{"formula": "InGaZnO4 (amorphous, low density, 5.24 g/cm³)", "case": "O atom (bonded to 2 In and 1 Ga; 2.33 Å from the defect) at an O vacancy (charge +2; the missing O was bonded to 2 In and 2 Zn; nearest metals In at 2.4 Å, Zn at 2.4 Å, Zn at 2.5 Å, In at 2.7 Å and Ga at 3.4 Å)", "xc": "LAK on r2SCAN geometries", "remark": "such values missed their lab check; a learned potential made the glass", "nuclear quadrupole coupling constant C_Q of ¹⁷O [MHz]": -4.39}